First-principles data

[r2SCAN meta-GGA] rhombohedral Ca-Cu-Mg compound Ca3Cu7Mg2 (space group #166): N(E) within ~0.4 eV of EF = 0.484 states/eV per atom
[DFT-LDA] tetragonal yttrium nickel silicide YNi3Si3 (space group #139): N(E) within ~0.4 eV of EF = 0.380 states/eV per atom
[r2SCAN meta-GGA] CoAl3 (space group P-1), neutral Al vacancy (site 5 of 7), 32-atom cell: N(E) within ~0.4 eV of EF = 0.355 states/eV per atom
[r2SCAN meta-GGA] tetragonal Mn-Pt-Ni compound MnPtNi2 (space group #119): N(E) within ~0.4 eV of EF = 0.909 states/eV per atom, spin polarization P close to the Fermi level = -51.82 %, highest spin moment of any atom = 3.850 Bohr magnetons
[optB88-vdW] hexagonal zirconium ruthenium antimonide Zr5RuSb3 (space group #193), neutral missing Ru atom, 36-atom supercell: N(E) within ~0.4 eV of EF = 0.722 states/eV per atom
[HSE06 hybrid DFT] tetragonal Ni-Ag-In compound NiAgIn4 (space group #123), neutral missing Ag atom, 24-atom supercell: N(E) within ~0.4 eV of EF = 0.365 states/eV per atom
[r2SCAN meta-GGA] orthorhombic Al5N2PSb2 (space group #44): N(E) within ~0.4 eV of EF = 0.195 states/eV per atom
[r2SCAN meta-GGA] Sc3SnN2 (space group P63/mmc): N(E) within ~0.4 eV of EF = 0.246 states/eV per atom